First-principles data

[r2SCAN ΔSCF on r2SCAN+rVV10 geometries] pristine Ir(111), surface Ir atom (bonded to 9 Ir, and to F of the adsorbate; level with the adsorbate-free surface's top heavy atom; one of 2 alike) beside the adsorbed product of the step WF5* → WF4* + F* (earlier: WF6 dissociates at its bond to F), coverage 0.98 per nm² (remark: its lab check passed, but had no case like this; the product may have lower forms): core-level Ir 4f7/2 binding energy (from the Fermi level, calibrated to one measured line) = 60.92 eV, core-level Ir 4f7/2 binding-energy shift (relative to the substrate's own line) = 0.11 eV, initial-state part of the Ir 4f7/2 shift (relative to the substrate's own line) = 0.11 eV, final-state (screening) part of the Ir 4f7/2 shift (relative to the substrate's own line) = 0.00 eV